Within vdW-DF2, the Ru_Fe defect in Nb₂Fe₃Co (space group R3̄m, #166) (1 of 12 replaced) (remark: doubtful: it includes the strain energy of another functional's geometry) is found to have an energy of substitution of -0.05 eV.